CsMg(BF4)3 (R-3c) / G₀W₀@r2SCAN / theoretical difference between the direct and fundamental G0W0 band gaps without excitonic effects 0.00 eV
orthorhombic lanthanum rhodate / G₀W₀@r2SCAN / theoretical difference between the direct and fundamental G0W0 band gaps without excitonic effects 0.00 eV
Ba3Nb2O8 (No. 15) / G₀W₀@r2SCAN / theoretical difference between the direct and fundamental G0W0 band gaps without excitonic effects 0.01 eV
ScGaAl2O6 (No. 8) / G₀W₀@r2SCAN / theoretical difference between the direct and fundamental G0W0 band gaps without excitonic effects 0.11 eV
ZnInGaS4 (No. 82) / G₀W₀@r2SCAN / theoretical difference between the direct and fundamental G0W0 band gaps without excitonic effects 0.00 eV
Sc2Zr4O8Se2S (No. 164) / G₀W₀@r2SCAN / theoretical difference between the direct and fundamental G0W0 band gaps without excitonic effects 0.21 eV
NaMgSiF7 (Imma) / G₀W₀@r2SCAN / theoretical difference between the direct and fundamental G0W0 band gaps without excitonic effects 0.00 eV
double perovskite barium indium tantalate / G₀W₀@r2SCAN / theoretical difference between the direct and fundamental G0W0 band gaps without excitonic effects 0.00 eV
BaBe(BF4)F3 (No. 4) / G₀W₀@r2SCAN / theoretical difference between the direct and fundamental G0W0 band gaps without excitonic effects 0.03 eV
LiMgHfNbO6 (No. 146) / G₀W₀@r2SCAN / theoretical difference between the direct and fundamental G0W0 band gaps without excitonic effects 0.11 eV
magnesium hexafluorosilicate (No. 163) / G₀W₀@r2SCAN / theoretical difference between the direct and fundamental G0W0 band gaps without excitonic effects 0.04 eV
Mg10Si3O14F4 (No. 58) / G₀W₀@r2SCAN / theoretical difference between the direct and fundamental G0W0 band gaps without excitonic effects 0.01 eV
thorium nitride iodide (No. 129) / G₀W₀@r2SCAN / theoretical difference between the direct and fundamental G0W0 band gaps without excitonic effects 0.15 eV
Li4Si3(BF4)4F12 (No. 217) / G₀W₀@r2SCAN / theoretical difference between the direct and fundamental G0W0 band gaps without excitonic effects 0.03 eV
CaBe(CO3)2 (C2) / G₀W₀@r2SCAN / theoretical difference between the direct and fundamental G0W0 band gaps without excitonic effects 0.18 eV
Ac2NI3 (No. 12) / G₀W₀@r2SCAN / theoretical difference between the direct and fundamental G0W0 band gaps without excitonic effects 0.35 eV
LiLuScTaO6 (No. 6) / G₀W₀@r2SCAN / theoretical difference between the direct and fundamental G0W0 band gaps without excitonic effects 0.00 eV
BeB2O4 (No. 33) / G₀W₀@r2SCAN / theoretical difference between the direct and fundamental G0W0 band gaps without excitonic effects 0.09 eV
K2NiF4-type calcium orthogermanate (No. 139) / G₀W₀@r2SCAN / theoretical difference between the direct and fundamental G0W0 band gaps without excitonic effects 0.53 eV
cesium dibromoiodide (No. 62) / G₀W₀@r2SCAN / theoretical difference between the direct and fundamental G0W0 band gaps without excitonic effects 0.01 eV
strontium tetraborate (No. 5) / G₀W₀@r2SCAN / theoretical difference between the direct and fundamental G0W0 band gaps without excitonic effects 0.44 eV
LuMoO4F (No. 14) / G₀W₀@r2SCAN / theoretical difference between the direct and fundamental G0W0 band gaps without excitonic effects 0.11 eV
Zn2NI (Pnma) / G₀W₀@r2SCAN / theoretical difference between the direct and fundamental G0W0 band gaps without excitonic effects 0.05 eV
SrHgNb2O7 (No. 74) / G₀W₀@r2SCAN / theoretical difference between the direct and fundamental G0W0 band gaps without excitonic effects 0.39 eV
SnWO4 (Pnna) / G₀W₀@r2SCAN / theoretical difference between the direct and fundamental G0W0 band gaps without excitonic effects 0.03 eV
SrSiF6·2H2O (No. 12) / G₀W₀@r2SCAN / theoretical difference between the direct and fundamental G0W0 band gaps without excitonic effects 0.11 eV
C28H2O10N28S4 (No. 2) / G₀W₀@r2SCAN / theoretical difference between the direct and fundamental G0W0 band gaps without excitonic effects 0.01 eV
2H delafossite silver aluminate / G₀W₀@r2SCAN / theoretical difference between the direct and fundamental G0W0 band gaps without excitonic effects 1.15 eV
GaAlS3 (No. 62) / G₀W₀@r2SCAN / theoretical difference between the direct and fundamental G0W0 band gaps without excitonic effects 0.02 eV
carbon tetrafluoride phase II / G₀W₀@r2SCAN / theoretical difference between the direct and fundamental G0W0 band gaps without excitonic effects 0.06 eV
SnNbO3F (No. 33) / G₀W₀@r2SCAN / theoretical difference between the direct and fundamental G0W0 band gaps without excitonic effects 0.09 eV
KBe5Al4B11O28 (P2) / G₀W₀@r2SCAN / theoretical difference between the direct and fundamental G0W0 band gaps without excitonic effects 0.02 eV